* InP, As_{In}, charge 0: DFT (r2SCAN) mean Bader charge on 4 P atoms at 2.5 Å from the defect centre -0.72 e, Bader effective charge of an individual In atom at a distance of 4.1 Å from the defect center 0.82 e, mean Bader charge on 10 In atoms at 4.2 Å from the defect centre 0.82 e